Calculated properties

Crystal & Symmetry & System & Method & Result \\
\hline
Ti2MnIn & P4/mmm & at 4 GPa & MS2 & mean atomic volume 15 Å³/atom \\
MgHg3Se4 & Pc & - & r2SCAN meta-GGA & relative energy vs. I4̄2m ordering -0.993 meV per atom \\